First-principles data

At the GGA-PBE level, LiAuIn2Se4 [I-4] (on the lattice of LiAgIn2Se4) shows a computed band gap of 0.34 eV. According to DFT-LDA, tetragonal YTaO$_4$ [P$\bar{4}$m2] (remark: doubtful) has a hole mass (harmonic mean over directions) of 1.458 m_e. At the PBE+D3(BJ) level, AgSe [C2/c] shows a density of states within about 0.4 eV of the Fermi level of 0.374 states/eV per atom. At the GGA-PBEsol level, Al3RhN [Pm-3m] (on the lattice of Fe3RhN) shows a density of states within about 0.2 eV of the Fermi level of 0.275 states/eV per atom.